First-principles data

polar Pca2₁ phase of HfO2 with 12.5 cat.% Gd and F on 6.25% of anion sites, unstressed, a single quasi-random Hf28Gd4O60F4 supercell, uniform P reversal in which polar and spacer layers trade places
functional: r²SCAN
remark: not checked against measurements; another path to the same state is lower
switching barrier Eb: 89.6 meV per formula unit

monoclinic ZrO2 [P21/c], La on Zr's site next to Sc on Zr's site, charge -1, spin 1/2, about C1 symmetry
functional: DD-PBE0 on HSE06 geometries
remark: this charge is never the stable one
integrated spin density summed over all La sites: 0.02 electrons
integrated spin density summed over all O sites: 1.01 electrons
integrated spin density summed over all Sc sites: -0.01 electrons
integrated spin density summed over all Zr sites: -0.02 electrons

H-covered Ru(0001) (θ = 1 ML, fcc sites), C atom (in C8H25N4Ti, which has no bond to the surface; bonded to 3 H and N; one of 8 alike) of reacted Ti(NMe2)4 (turned into C8H25N4Ti (with H from the slab, with no bond to the surface)), θ = 0.99 nm⁻²
functional: PBEsol ΔSCF on r2SCAN+rVV10 geometries
remark: not checked against measurements; other products may be lower; the hole is probably overscreened in this small cell; a charge-transfer final state, so the main line may lie higher
core-level C 1s binding-energy shift (relative to C bonded to 3 H and N in gaseous Ti(NMe2)4, a mean over 8 such atoms, after adding the adsorbate-free surface's work function): 0.89 eV

ZnCl2 + SiH(CH3)3 → ZnHCl + SiCl(CH3)3 (gas-phase ligand exchange)
functional: transition-state theory with Eckart tunneling on PBE0-D3(BJ)//ωB97X-D3(BJ)
remark: not checked against measurements
log10(k∞/cm³ molecule⁻¹ s⁻¹) at 100 °C: -23.3
log10(k∞/cm³ molecule⁻¹ s⁻¹) at 200 °C: -21.3
log10(k∞/cm³ molecule⁻¹ s⁻¹) at 300 °C: -19.9
log10(k∞/cm³ molecule⁻¹ s⁻¹) at 400 °C: -18.9

amorphous multicomponent oxide with In, Ga and Zn cations in a mole ratio of 5:1:6, Ga atom (bonded to 4 O at 1.82 to 1.97 Å), defect-free quenched configuration #6
functional: r²SCAN
remark: such values missed their lab check; a learned potential made the glass
⁷¹Ga C_Q: 25.1 MHz
EFG tensor asymmetry: 0.49

BN [F-43m], V_B–H_i pair, charge -1, spin 1/2, about Cs symmetry, nucleus: N with 4 B at 1.56 to 1.58 Å, 2.43 Å from the atom with the most spin, mean of 2 alike
functional: r2SCAN on HSE06 geometries
quadrupolar coupling constant CQ for nitrogen-14: 0.18 MHz
spin density integrated over the atom's Voronoi cell: 0.044 electrons

amorphous multicomponent oxide with In, Ga and Zn cations in a mole ratio of 1:4:1, Ga atom (with a share of the trapped electrons; neighbours O at 1.88, 1.92 and 1.94 Å; nearest metal Ga at 2.56 Å; 1.84 Å from the defect) at an O vacancy holding one H (charge -1; as H on metal; the missing O was bonded to 3 Ga and 1 Zn; nearest metals Ga at 1.5 Å, Ga at 1.8 Å, Zn at 2.2 Å, Ga at 2.4 Å and Zn at 3.4 Å)
functional: LAK ΔSCF on r2SCAN geometries
remark: not checked against measurements; a learned potential made the glass; it may ionize in a larger cell; metals trap two of the electrons, and in HSE06 such forms are almost never as stable as charge +1; without the cell's charged background, about 0.2 eV higher per unit of positive charge
core-electron binding energy shift ΔCEBE of Ga 2p from the Ga mean in the defect-free film: -0.90 eV

Si0.25Ge0.75(001) slab with 2×1 reconstruction and H passivation of the remaining surface sites, band of the twist of BH2 bonded to two Si (mixed with the wag of H bonded to B and Si; one mode per cell) at the reacting site after the step B2H6(g) → BH3* + BH3(g) (at the two atoms of one dimer (bare Si and bare Si)), A_cell = 2.5 nm²
functional: rev-vdW-DF2
remark: not checked against measurements; the product may have lower forms
out-of-plane IR intensity per cell: 0.0 km/mol

an O vacancy near the interface of Al2SiO5 on GaN(0001), 1.1 Å into the amorphous Al2SiO5 from interface 2, the N face, (000-1), of GaN against Al2SiO5, total charge +1, reaction: H in the O vacancy → the vacancy + H on a nearby anion
functional: r2SCAN + harmonic transition-state theory
remark: one path at one site in one model; may include a change elsewhere in the stack; only H's modes are counted; no tunnelling; not checked against measurements
forward H/D kinetic isotope effect at 125 °C: 1.7
forward H/D kinetic isotope effect at 400 °C: 1.5
hydrogen/deuterium rate ratio of the back reaction at 125 °C: 4.1
hydrogen/deuterium rate ratio of the back reaction at 400 °C: 2.4

amorphous In-Ga-Zn oxide (In:Ga:Zn = 1:2:1), Ga atom (bonded to 5 O; to 4 O without the defect; 3.84 Å from the defect) at an O vacancy (charge +2; the missing O was bonded to 1 In, 2 Ga and 1 Zn; nearest metals In at 2.2 Å, Ga at 2.3 Å, Ga at 2.3 Å, Zn at 2.4 Å and Ga at 3.2 Å)
functional: r²SCAN
remark: not checked against measurements; a learned potential made the glass; includes a lasting rearrangement of the glass; without the cell's charged background, about 0.2 eV higher per unit of positive charge; with the core hole its sign may differ
initial-state contribution to the Ga 1s binding energy shift from the average over Ga atoms in the defect-free film: 0.19 eV
initial-state contribution to the Ga 1s binding energy shift, referenced to the same atom with no defect present: 0.01 eV

(101) surface of α-cristobalite SiO2 with 4.9 Q³ silanols per nm², reaction Ta-O-H* + SiH(NMe2)3 → Ta-O-SiH(NMe2)2* + HNMe2 (next cycle's ligand exchange; following O-H* + TaCl5 → O-TaCl4* + HCl and then O-TaCl4* + H2O → O-TaCl3(OH)* + HCl and then O-TaCl3(OH)* + H2O → O-TaCl2(OH)2* + HCl and then O-TaCl2(OH)2* + H2O → O-TaCl(OH)3* + HCl and then O-TaCl(OH)3* + H2O → O-Ta(OH)4* + HCl; the grafted Ta is bonded to one O and one OH of the surface), lateral cell size 1.63 nm²
functional: HSE06-D3(BJ)//r2SCAN+rVV10 with a ωB97M-V cluster correction
remark: r2SCAN+rVV10 missed its lab check on barriers; a barrierless path may exist; a higher saddle may lie on the way; the saddle covers only a later part of the step; the saddle covers only part of the step
back-reaction barrier from the surface-bound products: 0.56 eV

wurtzite AlN [P63mc], Hf_Al–V_Al pair, charge -1, spin 1/2, about C1 symmetry, nucleus: N with 4 Al at 1.89 to 1.90 Å, 2.89 Å from the atom with the most spin
functional: HSE
¹⁴N Fermi contact hyperfine constant: 4.37 MHz
dipolar hyperfine coupling T of ¹⁴N (A∥ = A_iso + 2T): 2.04 MHz
quadrupolar coupling constant CQ for nitrogen-14: -0.06 MHz
spin density integrated over the atom's Voronoi cell: 0.035 electrons
Ns↑ − Ns↓ in the atom's PAW sphere: 0.002 electrons
spin-up minus spin-down p occupation in the atom's PAW sphere: 0.025 electrons

α-Al2O3 [R-3c], Cu_i defect, total magnetic moment 1 μB for q = +2 and 0 μB for q = +1
functional: DD-r2SCAN
remark: from an extrapolated curve; such barriers missed their lab check, and real ones can be far lower
classical barrier for hole capture at charge state +1 (configuration-coordinate diagram): 1.12 eV

HfO4Zr [Pc], S_O defect, O site, CN = 2 Hf + 2 Zr, ⟨d⟩ = 2.19 Å, M = 1 μB (q = +5) and 0 μB (q = +4), metastable geometry for q = +4
functional: DD-r2SCAN + one-dimensional multiphonon theory with HSE06 coupling
remark: it has rearranged away from the named sites; one charge is never the lowest (negative U); an unsure charge correction; one vibration describes it poorly; a lower structure may be missing; the host also self-traps holes; the repulsion is overstated; such values missed their lab check badly, and real capture can be far faster
σp(T = 300 K) for direct multiphonon capture of a hole at a defect of charge +4: 1.9e-20 cm²

CdSe:In (wurtzite, P63mc) with In_Cd on 6.25% of the Cd sublattice, 1.1×10²¹ cm⁻³, non-SOC calculation, ordered array of charge-neutral dopants, undoped r2SCAN+rVV10 cell parameters
functional: LAK on r2SCAN geometries
remark: the same calculation in HSE06 missed its lab check
increase in the optical gap ΔEg,opt (undoped host, rigid bands, equal electron density): 1.501 eV
rigid-band conductivity effective mass of the pure host at the same free-electron density: 0.471 mₑ
unscreened plasma energy of the undoped host in the rigid-band approximation at the same electron concentration: 1.79 eV

As dangling bond (backed by one Al, one Ga and one In) with added Cl near the interface of Al2O3 on As-terminated In0.5Ga0.5As(001), 1.1 Å deep in In0.5Ga0.5As, interface 1, top As-terminated In0.5Ga0.5As(001)/Al2O3 interface
functional: r²SCAN
remark: one site in one model; the site was built around H, so may be tight; a lower structure may be missing; the passivant doesn't stay bonded at the defect; the defect moves or rebonds away from this site; not checked against measurements
reaction energy ΔE of passivation by atom exchange with Cl2 molecules, for a Fermi level in the middle of the In0.5Ga0.5As band gap (ΔE < 0 if exothermic): -2.21 eV
passivation reaction energy (negative if exothermic) from HCl, releasing 1/2 H2, Fermi level at mid-gap of In0.5Ga0.5As: -1.24 eV

aqueous cleavage of the Si-H bond of Si-H on the dimer of a nine-atom cage cut from Si(100) and capped with H (a cluster model of silicon) by HF with H3O⁺, 3 more waters included explicitly, 1 mol dm⁻³ etchant with its components already associated, proceeds directly with no adduct
functional: ωB97M-V/SMD//B3LYP-D4
remark: this method missed its lab check; a structure keeps a stray imaginary mode
ΔGPC relative to isolated reactants (T = 25 °C): -33.6 kJ/mol

TaH2Cl3 + BH3 → TaH3Cl2 + BH2Cl (gas-phase ligand exchange)
functional: ωB97X-D3(BJ)
ΔS_rxn at 298 K and 1 bar: 21.9 J/(mol K)
ΔZPVE from reactants to products: -1.2 kJ/mol

Si2Zr [Cmcm], C49 (axes c < a < b), (010)-plane shear along [001], relaxed shear with all other stresses zero
functional: RPBE
true stress in shear at 1.4% strain: 1.41 GPa
true stress in shear at 3.5% strain: 3.53 GPa
true stress in shear at 7% strain: 6.97 GPa
true stress in shear at 10.5% strain: 10.1 GPa
true stress in shear at 14% strain: 12.6 GPa
true stress in shear at 17.5% strain: 13.6 GPa

regular bond between Si and N near the interface of nitrided SiO2/Si(110), 0.2 Å into the amorphous SiO2 from interface 1, total charge 0, reaction: Si-N + H2 → Si-H + H-N
functional: RPBE
remark: one path at one site in one model; may include a change elsewhere in the stack; not checked against measurements
ETS − EIS: 1.00 eV
activation energy of the reverse reaction: 1.74 eV
energy of the final state relative to the initial state: -0.75 eV

cubic AsGa, Ga_As–O_As pair, charge +1, C1 symmetry, local vibrational mode: the highest of 2
functional: r²SCAN
remark: the ground state's spin is unsure; a nearby empty level may soften the modes too much; the cell may be too small
harm. freq.: 444 cm-1
harmonic frequency calculated in the 64-atom host supercell with one k-point: 455 cm-1
harmonic frequency ω with the defect oxygen atom labeled as ¹⁸O instead of ¹⁶O: 420 cm-1

amorphous Ga-Zn oxide (Ga:Zn = 1:2), Zn atom (bonded to 4 O; 3.18 Å from the defect) at an O vacancy (charge 0; the missing O was bonded to 2 Ga and 1 Zn; nearest metals Zn at 1.5 Å, Ga at 1.9 Å, Ga at 2.4 Å, Zn at 3.2 Å and Zn at 3.4 Å)
functional: r²SCAN
remark: such values missed their lab check; a learned potential made the glass
C_Q (e²qQ/h) of ⁶⁷Zn: 34.5 MHz
EFG tensor asymmetry: 0.16

pristine β-Ga2O3(010), As atom (in AsH2; bonded to 2 H, and to 2 Ga of the surface) of reacted AsH3 (split into AsH2 (on Ga) and H (on O)), θ = 0.73 nm⁻²
functional: PBEsol ΔSCF on r2SCAN+rVV10 geometries
remark: not checked against measurements; the surface is metastable, as it has a lower form; other products may be lower
As 3d5/2 core-level shift with respect to As bound to 3 H atoms in gaseous AsH3: -0.62 eV

fcc Ir Σ5(001) twist GB with Sn solute, substituted for Ir, areal solute concentration 1.35 atoms/nm²
functional: r2SCAN + Landauer transport
remark: this method missed its lab check on pure metals' clean boundaries; may not be converged
additional specific resistance due to the solute: 0.136 fΩ m²
specific resistance: 0.740 fΩ m²
1 − T̄ (T̄ = mean electron transmission probability): 60.0 %
Landauer conductance per unit area: 0.8109 ×10¹⁵ S/m²

the aqueous oxidation of the Si-Si bond of Si(OH)3-SiH2F (a cluster model of silicon) by HO2⁻, 3 further explicit waters, etchant at 1 mol/L, multistep oxidation
functional: ωB97M-V/SMD//B3LYP-D4
remark: this method missed its lab check; the change with temperature is unreliable
ΔG‡ at 80 °C (maximum rise in G from the reactants or any prior minimum): 33.3 kJ/mol
decadic logarithm of the Eyring–Polanyi rate per bond in s⁻¹ at 80 °C with etchant at 1 mol dm⁻³: 7.9

neutral aqueous hydrolysis of Hf(OH)F2–OHf(OH)3 (a cluster mimicking HfO2) at the Hf–O bond, pure-water hydrolysis, 3 explicit water molecules added
functional: ωB97M-V/C-PCM//B3LYP-D4
remark: this method missed its lab check; the metal has fewer neighbors than in many solids, so may react far more easily than its film; the metal may hold too few waters; ωB97M-V's barriers on metals are below measured ones; forms with a further bridge, which can be much lower, were left out
ΔG‡ at 25 °C (maximum rise in G from the reactants or any prior minimum): 73.1 kJ/mol
per-bond log10 TST rate (rate in s⁻¹) in water alone at T = 25 °C: 0.0

interstitial Ti in amorphous TiB2, geometry-optimized from the largest cavities, site average
functional: RPBE on r2SCAN geometries
remark: not checked against measurements; a learned potential made the glass; the glass settled further at some sites
insertion energy relative to bulk Ti: -1.43 eV

hexagonal La2O3, N_O–N_O pair, charge +3, spin 1/2, on the O site with 4 La at a mean 2.39 Å and the O site with 4 La at a mean 2.39 Å, about Ci symmetry, nucleus: O with 4 La at 2.37 to 2.45 Å, 2.86 Å from the atom with the most spin, mean of 2 alike
functional: r2SCAN on HSE06 geometries
¹⁷O NQCC: -0.52 MHz
spin density integrated over the atom's Voronoi cell: 0.013 electrons

one Se atom on free-standing graphene with a four-atom hole (one C and its three neighbours)
functional: HSE06-D3(BJ) on r2SCAN+rVV10 geometries
remark: barely checked against measurements; a lower site may be missing
binding energy at the most stable site (relative to the free atom, positive if bound): 3.88 eV

diffusion of the pair of substitutional Sn and a vacancy on Si sites along the (110) twin boundary in MnP-type NiSi
functional: GGA-PBEsol
remark: not checked against measurements
migration energy barrier in the [001] direction: 2.11 eV
migration energy barrier in the [1-10] direction: 2.11 eV
lowest-direction migration energy relative to bulk: 0.58 eV
migration barrier in the easiest direction minus the bulk's, plus the segregation energy: -0.55 eV

isolated HfO2(101) slab of 6 cation layers cleaved from the bulk polar orthorhombic Pmn21 phase, Miller indices on a 3.4 × 5.1 × 3.8 Å lattice, 2 H2O per 26 Å² cell on each face, face names set by the polarization of the unrelaxed cut
functional: HSE06 on r2SCAN+rVV10 geometries
remark: not checked against measurements; the film left that phase as it relaxed, and what it became depends on the search; sensitive to the arrangement of H; the k-mesh can miss a band edge
ionization potential E_vac − E_VBM at the positively polarized surface: 7.94 eV
ionization energy of the negative polar surface: 7.86 eV
electron affinity (positive polarization face): 1.81 eV
P− surface electron affinity: 1.73 eV
calculated electronic band gap (counting any surface states): 6.13 eV

atomic Cl adsorbed on Si-terminated CoSi2(111) precovered with 10.8 H per nm², 1.12 nm² cell
functional: rev-vdW-DF2
adsorbate net charge from Bader charge analysis: -0.73 e
adsorption-induced work function shift Δφ: 0.35 eV
harmonic ν_max of the adsorbate: 301 cm-1